DFT results

Crystal, System, Theory, Remark, Iridium 4f7/2 electron binding energy below the Fermi level after calibration against a single experimental peak [eV], Ir 4f7/2 chemical shift referenced to the substrate's own Ir 4f7/2 line [eV], Initial-state term of ΔEB(Ir 4f7/2) relative to the substrate line [eV], Relaxation contribution to the Ir 4f7/2 chemical shift with respect to the substrate peak [eV]
adsorbate-free Ir (111) facet, "surface Ir atom (bonded to 9 Ir, and to C of the adsorbate; 0.1 Å above the adsorbate-free surface's top heavy atom; one of 2 alike) beside reacted GaMe3 (split into CH3Ga (on Ir) and 2 × CH3 (on Ir)), coverage 0.98 per nm²", r2SCAN ΔSCF on r2SCAN+rVV10 geometries, "its lab check passed, but had no case like this; other products may be lower", 60.49, -0.32, -0.42, 0.10